Calculated properties

## a-InGaZnO₄ (low density, 4.75 g/cc), interstitial H (charge 0; as H on metal; nearest metals In at 1.8 Å, Ga at 3.0 Å, Ga at 3.6 Å, Zn at 3.6 Å and Zn at 4.3 Å)
r²SCAN results
remark: not checked against measurements; a learned potential made the glass; the structure isn't a minimum in HSE06; this form is never the stable one in HSE06
rms EPR linewidth ΔB_rms (whole pattern, In, Ga and H hyperfine structure): 96.0 mT
square root of the second central moment of the full EPR spectrum due to In, Ga and H hyperfine interactions without the nucleus contributing most: 17.9 mT
normalized participation ratio of the spin density (~170-atom cell): 0.029